## an O vacancy near the interface of amorphous HfO2 on amorphous InGa3Zn2O8, 1.7 Å into the amorphous InGa3Zn2O8 from interface 2, total charge +2, reaction: H in the O vacancy + H on a nearby anion → the vacancy + H2
HISS results
remark: one path at one site in one model; not checked against measurements
forward barrier: 0.62 eV
reverse barrier: 0.69 eV
reaction energy (final less initial state): -0.06 eV

## gas-phase SnF(NH2) fragmentation yielding SnF and NH2
CCSD(T)//ωB97X-D3(BJ) results
remark: not checked against measurements
bond dissociation energy at 0 K: 3.37 eV

## initially clean Ni(111) after adsorption of 19.2 Cl atoms per nm², 0.62 nm² cell
r2SCAN+rVV10 results
remark: a lower structure may exist; a rebuilt layer, which a real surface needn't reach; from a provisional projection
mean Cl-Ni ICOHP (added Cl bonded to 2 Ni): -2.11 eV
mean Cl-Ni bond order ICOBI (added Cl bonded to 2 Ni): 0.37

## electron-induced dipolar dissociation of gaseous WO2F into O⁻ and WOF⁺
PBE0-D3(BJ)//ωB97X-D3(BJ) results
remark: not checked against measurements
thermochemical threshold energy at 0 K: 14.42 eV

## fcc Rh(111) with a H coverage of 8.0 atoms/nm², randomly deposited and annealed, mean of 2 samples, 100 Å² surface cell
r2SCAN + Boltzmann transport results
remark: this method missed its lab check
diffuseness 1 - p of electron scattering (share of drift momentum lost, 0 if specular): 0.675
added resistivity times thickness per surface of a thick film: 3.50 μΩ cm nm

## Sc-doped polar orthorhombic (Pca2_1) ZrO2 with Sc on 6.25% of cation sites, compensating vacancies on 1.56% and uncompensated vacancies on 1.56% of the O sites, stress-free, one quasi-random Zr30Sc2O62 cell, uniform polarization reversal with oxygen crossing the cation planes, through Pbcm
r2SCAN+rVV10 results
remark: not checked against measurements
switching barrier: 130.1 meV per formula unit
energy of the reversed state relative to the start, with the dopants left in place: 10.7 meV per formula unit
spontaneous polarization (half the charge switched along c): 66.3 μC/cm²

## low-cristobalite SiO2(101) with 4.9 single silanol groups per square nanometre, reaction O-H* + O-BCl2* → (O)2BCl* + HCl (later ligand exchange; following O-H* + BCl3 → O-BCl2* + HCl; the grafted B is bonded to one O of the surface), 1.63 nm² cell
ωB97M-V//r2SCAN+rVV10 results
remark: not checked against measurements
reaction energy (to the separated products): 0.46 eV
reaction energy (to the adsorbed products, before desorption): 0.11 eV
desorption energy of the gaseous product: 0.35 eV

## amorphous InGaZnO4 quenched at 270 K/ps, O atom (neighbours Zn at 1.92 Å (which has 4 O), Zn at 1.95 Å (4 O), In at 2.16 Å (5 O), In at 2.60 Å (5 O)), defect-free, quenched sample 4, rearranged to a lower form, 1 eV broadening, energy scale calibrated to ZnO's measured peak
r2SCAN with half a core hole results
remark: such values missed their lab check; a learned potential made the glass
onset of the O K-edge absorption (where the cross-section reaches 0.25 Mb): 531.28 eV
centroid of the O K-edge absorption (over 528 to 548 eV): 538.64 eV
peak energy of the O K-edge absorption (1st of 3 peaks): 533.5 eV
peak energy of the O K-edge absorption (2nd of 3 peaks): 537.2 eV
peak energy of the O K-edge absorption (3rd of 3 peaks): 545.1 eV

## rhombohedral Mg2Ni3Si (R-3m, #166)
r2SCAN + Boltzmann transport results
remark: this method missed its lab check
phonon-limited resistivity at 295 K (along a): 23.8 μΩ cm
phonon-limited resistivity at 295 K (along c): 6.68 μΩ cm
phonon-limited resistivity at 295 K (averaged over directions): 12.8 μΩ cm

## NH2 adsorbed on Ru(0001) precovered with 2.0 CH2CHCHCH2 per nm², 1.02 nm² cell
RPBE//rev-vdW-DF2 results
remark: the same calculation in rev-vdW-DF2 missed its lab check on clean surfaces
formation energy (against NH3(g) and H2(g)): 0.02 eV
change in adsorption energy from the clean surface (positive if weaker): 0.21 eV

## aqueous-phase Ga–O bond scission by OH⁻ in the gallium silicate model cluster [Ga(OH)3-OSi(OH)3]⁻, 3 further explicit waters, etchant at 1 mol/L, hydrolysis
ωB97M-V/C-PCM//B3LYP-D4 results
remark: this method missed its lab check; the change with temperature is unreliable; continuum solvation is poor at so high a charge; the metal has fewer neighbors than in many solids, so may react far more easily than its film; the metal may hold too few waters; ωB97M-V's barriers on metals are below measured ones; forms with a further bridge, which can be much lower, were left out
log10 of the Eyring rate per bond in s⁻¹ (80 °C, 1 mol/L of etchant): 6.7

## hexagonal molybdenum monophosphide (MoP) (P-6m2, #187), free-standing 0.48 nm thick (0001) film, 3 atomic layers, both faces Mo-terminated, 300 K, current along [11-20]
PBEsol on rescaled r2SCAN geometries results
remark: not checked against measurements
ballistic conductance per width (Fermi level shifted by -0.2 eV): 8.71 G₀/nm
ballistic conductance per width (Fermi level shifted by -0.1 eV): 7.80 G₀/nm
ballistic conductance per width (Fermi level shifted by +0.1 eV): 8.01 G₀/nm
ballistic conductance per width (Fermi level shifted by +0.2 eV): 8.52 G₀/nm

## 3C-carborundum (F-43m, #216), C-site Ir (IrC), charge +1, no free-carrier scattering, 1e20 defects/cm³
PBEsol (partly with r2SCAN force constants) + T-matrix and Boltzmann transport results
remark: the same calculation in r2SCAN missed its lab check on dopants that give free carriers; the defect's scattering is probably a little low; from a small supercell, whose images affect the defect strongly
mean phonon-defect scattering rate (2 THz): 20 ns⁻¹
mean phonon-defect scattering rate (3 THz): 240 ns⁻¹
mean phonon-defect scattering rate (4 THz): 34 ns⁻¹
mean phonon-defect scattering rate (6 THz): 41 ns⁻¹
mean phonon-defect scattering rate (8 THz): 120 ns⁻¹
mean phonon-defect scattering rate (12 THz): 110 ns⁻¹

## gallium(III) antimonide (GaSb), Ga-site Na (NaGa)
r2SCAN+rVV10 results
Bader charge of the Na atom (defect charge -2): 0.80 e

## amorphous In-Ga oxide (In:Ga = 3:1), In atom (bonded to 6 O at 2.07 to 2.27 Å), defect-free, quenched sample 4
HSE06 on r2SCAN geometries results
remark: such values missed their lab check, which had only other elements; a learned potential made the glass
quadrupole coupling C_Q of ¹¹⁵In: -227 MHz

## elemental silicon (Si), As–Zn defect pair (AsSi–ZnSi), charge +1, spin 1, about C3v symmetry, nucleus: Si with 4 Si at 2.35 to 2.37 Å, 3.86 Å from the atom with the most spin, mean of 6 alike
DD-PBE0 on HSE06 geometries results
remark: the ground state is unsure; probably depends on the cell's size
net spin on the atom (in its Voronoi cell): 0.035 electrons

## amorphous GaZnO_x (Ga/Zn = 5/1), Zn atom (bonded to 4 O; 3.78 Å from the defect) at interstitial H (charge -1; as H on metal; nearest metals Ga at 1.7 Å, Ga at 2.0 Å, Ga at 2.5 Å, Zn at 2.9 Å and Ga at 3.1 Å)
LAK on r2SCAN geometries results
remark: such values missed their lab check; a learned potential made the glass; usually not the lowest form at this charge
quadrupole coupling C_Q of ⁶⁷Zn: 39.1 MHz

## amorphous HfO2 with 6.7 OH/nm², reaction C6H13S* + H2O → HexSH + OH* at a full inhibitor layer of hexanethiol (bound by HexSH + OH* → C6H13S* + H2O; 4.2 per nm²), 1.19 nm² cell
rev-vdW-DF2//r2SCAN+rVV10 results
remark: r2SCAN+rVV10 missed its lab check on layers' densities and losses; one patch of a glass that a learned potential made
activation barrier (from the adsorbed state): 0.97 eV
transition-state energy (relative to the separated reactants): 0.38 eV
reaction energy (from the separated reactants to the adsorbed products): 0.34 eV
reaction energy (from the separated reactants to the separated products): 0.42 eV
desorption energy of the gaseous product: 0.08 eV

## MoO(HCl)NCl2 on Mo/N-terminated β-Mo2N(001)
RPBE//rev-vdW-DF2 results
remark: the same calculation in rev-vdW-DF2 missed its lab check; some starts fell apart, so it may be short-lived
formation energy (against Mo(s), HCl(g), NH3(g), H2O(g) and H2(g)): -2.91 eV

## hydroxylated bixbyite In2O3(111) slab carrying 3.4 bridge-bonded OH per nm², band of the symmetric C-H stretch of CH3 bonded to Si (3 modes per cell) at the reacting site after the step O-H* + SiMe3(NMe2) → O-SiMe3* + HNMe2, 1.8 nm² cell
rev-vdW-DF2 results
remark: the product may have lower forms
mean length of the stretching bonds: 1.105 Å

## magnesium monoxide (MgO), Mg-site Nb (NbMg), charge +3, no free-carrier scattering, 1e20 defects/cm³, 300 K, relaxation-time approximation
HSE06 (partly with r2SCAN force constants) + T-matrix and Boltzmann transport results
remark: the same calculation in r2SCAN missed its lab check on dopants that give free carriers; the defect's scattering is probably a little low
phonon frequency (below which 50% of the heat is carried): 5.5 THz
phonon mean free path (below which 50% of the heat is carried): 30 nm

## aqueous cleavage of the Sn-O bond of Sn(OH)3-OSi(OH)3 (a cluster model of a silicate of Sn) by water, 3 further explicit waters, in pure water, hydrolysis
LC-ωPBE-D3(BJ)/SMD//B3LYP-D4 results
remark: this method missed its lab check; no saddle was found, so a constrained structure stands in for it; includes the metal's uptake of water; the metal may hold too few waters; forms with a further bridge, which can be much lower, were left out
Gibbs energy of the transition state relative to the separated reactants (Sn-O breaks, 25 °C): 5.6 kJ/mol

## orthorhombic Sc6Pb5 (Ibam, #72), r2SCAN structure, axes c < a < b
DFT-HSE06 results
mean Fermi velocity: 2.88 ×10⁵ m/s

## orthorhombic Rb5Cd2Tl11 (Amm2, #38), r2SCAN structure, axes a < c < b
r2SCAN + SOC + Boltzmann transport with a constant mean free path results
remark: the same calculation in r2SCAN missed its lab check; may not be converged; so anisotropic that a polycrystal's value can lie far from the mean
ordinary weak-field Hall coefficient at 295 K (negative if electron-like) (field along a): 153 ×10⁻¹⁰ m³/C
ordinary weak-field Hall coefficient at 295 K (negative if electron-like) (field along b): 52.5 ×10⁻¹⁰ m³/C
ordinary weak-field Hall coefficient at 295 K (negative if electron-like) (field along c): 67.2 ×10⁻¹⁰ m³/C
ordinary weak-field Hall coefficient at 295 K (negative if electron-like) (averaged over directions): 91.0 ×10⁻¹⁰ m³/C